Compound, Symmetry, Case, Theory, Remark, Result, measured
H6RhZn, R-3, -, PBEsol, -, density 5.091 g/cm³; mean distance to the nearest neighbour 1.674 Å; lattice constant a 4.548 Å; lattice constant c 9.524 Å; mean distance from the H site to its 2 nearest neighbours 1.732 Å, -
Al3As6Ga2In, P3m1, -, r2SCAN, -, density 4.577 g/cm³; mean distance to the nearest neighbour 2.473 Å; lattice constant a 4.049 Å; lattice constant c 20.05 Å; mean distance from the As site to its 4 nearest neighbours 2.490 Å, -
AgO3V, R-3, -, HSE06, -, density 5.676 g/cm³; mean distance to the nearest neighbour 1.855 Å; lattice constant a 5.025 Å; lattice constant c 16.60 Å; mean distance from the Ag site to its 6 nearest neighbours 2.475 Å, AgO3V (orthorhombic): density 5200 kg/m³
SiC, P3m1, -, HSE06, -, density 3.144 g/cm³; mean distance to the nearest neighbour 1.820 Å; lattice constant a 3.071 Å; lattice constant c 10.38 Å; mean distance from the C site to its 4 nearest neighbours 1.855 Å, "SiC (α, P63mc): density 3190 kg/m³ (ceramic)"
S2SnSr, Amm2, -, r²SCAN+rVV10, -, density 4.573 g/cm³; mean distance to the nearest neighbour 2.709 Å; lattice constant a 4.279 Å; lattice constant b 4.012 Å; lattice constant c 11.44 Å; mean distance from the Sr site to its 5 nearest neighbours 3.006 Å, -
Co2Ga3Ta3, P-62m, -, r2SCAN, -, density 12.13 g/cm³; mean distance to the nearest neighbour 2.571 Å; lattice constant a 6.710 Å; lattice constant c 3.055 Å; mean distance from the Ta site to its 12 nearest neighbours 2.772 Å, -
NbSn2, I4/mmm, -, r2SCAN, -, density 8.812 g/cm³; mean distance to the nearest neighbour 2.983 Å; lattice constant a 3.657 Å; lattice constant c 9.307 Å; shortest distance from Sn to another atom 2.982 Å, NbSn2 (Fddd): density 8.08 g/cm³
Cd4SSeTe2, Cmmm, -, r2SCAN, -, density 6.747 g/cm³; mean distance to the nearest neighbour 2.904 Å; lattice constant a 8.290 Å; lattice constant b 11.70 Å; lattice constant c 4.139 Å; mean distance from the Cd site to its 6 nearest neighbours 2.928 Å, -
Bi2KO6Sc, R3, R3 order with 50% unlike pairs, HSE06, -, density 6.751 g/cm³; mean distance to the nearest neighbour 2.150 Å; lattice constant a 5.761 Å; lattice constant c 30.70 Å, -
Hg4ZnSeTe4, I-4m2, -, PBEsol, -, density 7.545 g/cm³; mean distance to the nearest neighbour 2.725 Å; lattice constant a 4.496 Å; lattice constant c 31.73 Å; mean distance from the Hg site to its 4 nearest neighbours 2.776 Å, -
Ge2HfO8Si, P-1, P-1 order with 67% unlike pairs, HSE06, -, density 6.904 g/cm³; mean distance to the nearest neighbour 1.841 Å, -
STeY2, R3m, -, r2SCAN, -, density 5.603 g/cm³; mean distance to the nearest neighbour 2.835 Å; lattice constant a 4.030 Å; lattice constant c 21.33 Å; shortest distance from Y to another atom 2.721 Å, -
RbFeCl3, Pm-3m, -, r2SCAN, -, density 3.428 g/cm³; mean distance to the nearest neighbour 2.670 Å; lattice constant a 4.932 Å; mean distance from the Fe site to its 6 nearest neighbours 2.466 Å, -
AgCo2Nb, Pm-3m, -, r2SCAN, -, density 9.587 g/cm³; mean distance to the nearest neighbour 2.547 Å; lattice constant a 6.044 Å, -
Co4Ru3Sn2, P-3m1, -, PBEsol, not the ground state, density 10.62 g/cm³; mean distance to the nearest neighbour 2.437 Å; lattice constant a 4.231 Å; lattice constant c 7.832 Å; mean distance from the Ru site to its 14 nearest neighbours 2.798 Å, -
CClN, R3m, -, HSE06+D3, -, density 1.596 g/cm³; mean distance to the nearest neighbour 1.306 Å; lattice constant a 6.263 Å; lattice constant c 5.646 Å; mean distance from the Cl site to its first shell of neighbours 1.605 Å, -
CoGa2MgSr, P4/mmm, spins alternating (110) planes, PBEsol, -, density 5.102 g/cm³; mean distance to the nearest neighbour 2.509 Å, -
AsCd4ISe2, Ama2, -, HSE06, -, density 5.351 g/cm³; mean distance to the nearest neighbour 2.652 Å; lattice constant a 8.959 Å; lattice constant b 8.922 Å; lattice constant c 12.57 Å, -
La4PtSeS2, Cmmm, -, r2SCAN, -, density 6.809 g/cm³; mean distance to the nearest neighbour 2.958 Å, -
Hg2Mg3Se6Sn, C2, -, r2SCAN, -, density 6.455 g/cm³; mean distance to the nearest neighbour 2.751 Å; lattice constant a 6.914 Å; lattice constant b 12.15 Å; lattice constant c 6.887 Å; β of the conventional cell 108.5 °, -
FeRh2Ga3, P4/mmm, -, PBEsol, -, density 10.21 g/cm³; mean distance to the nearest neighbour 2.523 Å; lattice constant a 2.946 Å; lattice constant c 8.822 Å; mean distance from the Rh site to its 8 nearest neighbours 2.588 Å, -
O4PtSe, Cmcm, -, r2SCAN, -, density 7.806 g/cm³; mean distance to the nearest neighbour 1.860 Å; lattice constant a 6.529 Å; lattice constant b 6.847 Å; mean distance from the Pt site to its 6 nearest neighbours 2.022 Å, -
Ga2SSe, Cm, -, r²SCAN+D3(BJ), -, density 4.473 g/cm³; mean distance to the nearest neighbour 2.383 Å; lattice constant a 10.02 Å; lattice constant b 3.694 Å; lattice constant c 5.242 Å; β of the conventional cell 106.7 °, -
CuO2Zn, I41/amd, -, r2SCAN, -, density 6.979 g/cm³; mean distance to the nearest neighbour 2.051 Å; lattice constant a 4.305 Å; lattice constant c 8.263 Å; mean distance from the Cu site to its 6 nearest neighbours 2.114 Å, -